Calculated properties

formula; symmetry; case; method; remark; result
rhombohedral HfZrN2I2; R3m, no. 160; atomically thin sheet, 3 layers; DFT (LDA); doubtful; ionization potential 4.81 eV
trigonal In2Ga2SSe3; P3m1, no. 156; point defect Zn(In) (next to 1 Ga and 3 Se), 1 in 8; PBE+D3(BJ); doubtful; ΔE_sub 0.51 eV